Calculated properties

rev-vdW-DF2 run on transfer of one chlorine atom from Al(CH3)2Cl* to the surface, leaving Al(CH3)2*, on Al/Ir-terminated IrAl(110) at an initial coverage of 3.9 Al* per nm², slab cell with a surface area of 1.02 nm² (remark: this method missed its lab check on clean surfaces' barriers) finished: transition-state energy referenced to the vapor-phase reactant = -1.36 eV
LAK on r2SCAN geometries run on amorphous Ga-Zn oxide (Ga:Zn = 1:1), O atom (bonded to 2 Ga and 2 Zn; 3.05 Å from the defect) at an O vacancy holding two H (charge +2; as one H on metal and a hydroxyl; the missing O was bonded to 2 Ga and 1 Zn; nearest metals Ga at 1.9 Å, Ga at 1.9 Å, Ga at 3.5 Å, Zn at 3.8 Å and Ga at 3.8 Å) (remark: such values missed their lab check; a learned potential made the glass; includes a lasting rearrangement of the glass; the sign means little, as η is near 1) finished: oxygen-17 quadrupolar coupling C_Q = 2.58 MHz
r2SCAN+rVV10//rev-vdW-DF2 run on the reaction SiH4* + I* → SiH3* + HI* on Si-terminated tetragonal MoSi2(112) precovered with 5.6 I per nm², 1.24 nm² cell (remark: the same calculation in rev-vdW-DF2 missed its lab check on clean surfaces' barriers; the surface itself rearranges; the search may have missed a lower arrangement of the layer) finished: Ea,rev (from separately adsorbed products) = 1.04 eV, difference in gas-referenced transition-state energy between the covered and clean surfaces (covered − clean) = 1.42 eV
PBEsol on HSE06 geometries run on ZnGaInO4 [P2/m, monoclinic], (Li_Zn + Al_Zn) complex, Ga and Zn ordered in rows, charge +1, spin 1/2, about C1 symmetry, nucleus: Ga with 5 O at 1.87 to 2.12 Å, 1.92 Å from the atom with the most spin (remark: the isotropic part lacks core polarization) finished: ⁶⁹Ga isotropic hyperfine coupling = -68.0 MHz, dipolar hyperfine coupling T(⁶⁹Ga) (A∥ = A_iso + 2T) = -0.96 MHz
DFT (LDA) run on antipolar orthorhombic (Pbca) Hf0.5Zr0.5O2 with La on 12.5% of the cation sites and compensating vacancies on 3.12% of the O sites, clamped to the polar phase's (001) plane at +2% biaxial strain, in its own lowest orientation, one quasi-random Hf14Zr14La4O62 cell (remark: not checked against measurements; the polar phase is strongly distorted) finished: energy difference from the polar Pca2_1 film, E − E_film(Pca2_1) = -12.5 meV per formula unit
DFT-r2SCAN run on O_i defect in amorphous In-Ga-Zn oxide, cation ratio In:Ga:Zn = 1:3:2, at a site where it rests at charge 0 as a peroxide ion, with O bonded to Ga at 1.94 Å, Ga at 2.12 Å, and O bonded to Zn at 2.02 Å, Ga at 2.16 Å, Zn at 2.19 Å (remark: a learned potential made the glass; not checked against measurements, and a related check on crystals missed; one site in one model) finished: ε(2−/0) − Ev = 0.08 eV
DFT-r2SCAN run on corundum (Al2O3), Pt_i, total magnetization (μB): 1 for q = -1, 0 for q = -2, metastable minimum for q = -2 (remark: one charge is never the lowest (negative U); such barriers missed their lab check, and real ones can be far lower) finished: electron capture barrier Eb (classical, CCD, initial charge state q = -1) = 0.06 eV, activation barrier for capture of an electron at charge -1, Marcus model = 0.05 eV, non-radiative hole-capture barrier by Marcus theory, starting from charge state -2 = 2.34 eV
CCSD(T)//ωB97X-D3(BJ) run on the gas-phase dissociative electron attachment e⁻ + TiF4(PH3) → TiF3(PH3) + F⁻ (remark: not checked against measurements; some of this molecule's thresholds have a large triples correction) finished: thermochemical threshold at 0 K = 2.21 eV
r2SCAN with semicore states run on amorphous mixed oxide of indium, gallium and zinc in the atomic proportions 1:3:6, In atom (bonded to 5 O at 2.08 to 2.28 Å), melt-quench model no. 8, without defects (remark: such values missed their lab check, which had only other elements; a learned potential made the glass) finished: nuclear quadrupole interaction constant C_Q(¹¹⁵In) = 104 MHz
DD-RSH-CAM run on Al7BN8 [Cm, monoclinic], Ag_B, chemically ordered alloy finished: max. stable charge state q = 1 e
DFT-HSE06 run on oxygen vacancy with 2 incorporated hydrogen atoms near the interface of amorphous HfO2 on amorphous SiO2, distance from interface 1 into the amorphous HfO2: 2.7 Å (remark: one site in one model; the passivant doesn't stay bonded at the defect) finished: net spin moment, q = +4 = 0.00 Bohr magnetons
ωB97M-V/SMD//B3LYP-D4 run on the aqueous cleavage of the Si-H bond of SiH-H on an edge of a ten-atom cage cut from silicon and capped with H, as on a (100) face (a cluster model of silicon) by F⁻ with NH4⁺, 3 further explicit waters, etchant at 1 mol/L, its parts already together, direct path with no adduct (remark: this method missed its lab check) finished: relative electronic energy of the pre-reactive complex (separated reactants set to zero) = -27.6 kJ mol⁻¹, electronic energy of the transition state relative to the separated reactants (Si-F forms, Si-H breaks and H transfer) = 52.6 kJ/mol, electronic energy ΔE of the product complex referenced to the free reactants = -61.2 kJ mol⁻¹
DFT-HSE06 run on HfO2/SiO2 on Si(110), Hf atom (bonded to 6 O at 2.01 to 2.21 Å; 4.0 Å from the defect's centre; 1.9 Å into the amorphous HfO2 from the SiO2/HfO2 interface nearest the channel's upper face) at an O vacancy (charge 0; 3.5 Å into the amorphous HfO2 from the SiO2/HfO2 interface nearest the channel's upper face) in a stack (remark: one small model of the interface) finished: net charge on Hf from ground-state IAO population analysis = 1.61 e
DD-r2SCAN run on 4H-SiC [P63mc], interstitial C next to interstitial C, in its lowest form at each charge (remark: not checked against measurements) finished: relaxation volume at charge +1, Fermi level at the top of the valence band = 20.2 Å3, Ω_rel for q = +1 with EF at the conduction-band minimum = 20.7 Å3, dΔE_f/dε for (001) in-plane biaxial strain (positive in tension), q = +1, εF = 0 at the VBM = -791 meV/%, lowest slope of formation energy vs. tensile strain among defect orientations, uniaxial stress along [100], charge +1, Fermi level at the valence band maximum = -441 meV/%, maximum strain derivative of the defect formation energy over orientations, uniaxial tension along [100], charge state +1, Fermi level at the VBM = -63 meV/%
DD-r2SCAN run on zinc-blende GaAs [F-43m, cubic], (Te_As + Ga_As) complex, charge-state-specific ground-state geometry finished: lowest of the three principal elastic dipole components, charge -1, Fermi level pinned to the VBM (positive = lattice dilation) = 8.0 eV, middle of the three eigenvalues of the elastic dipole P, charge state q = -1, Fermi level pinned at the VBM, P > 0 for expansion = 8.2 eV, most positive principal value of the elastic dipole tensor for charge state -1, Fermi level pinned at the VBM (positive for an expansive defect) = 8.4 eV
DFT-HSE06 run on polar orthorhombic HfO2 [Pca21, orthorhombic], (H_i + Ti_Hf) complex, charge -3, spin 1, about C1 symmetry, nucleus: Hf with 7 O at 2.06 to 2.23 Å, 3.37 Å from the atom with the most spin (remark: hardly checked against measurements for such a metal; the electron may be partly the host's own; the isotropic part lacks core polarization) finished: hafnium-177 hyperfine interaction tensor eigenvalue closest to zero = 2.92 MHz, ¹⁷⁷Hf A-tensor eigenvalue of intermediate magnitude = 3.07 MHz, largest-magnitude principal value of the ¹⁷⁷Hf hyperfine tensor = 3.33 MHz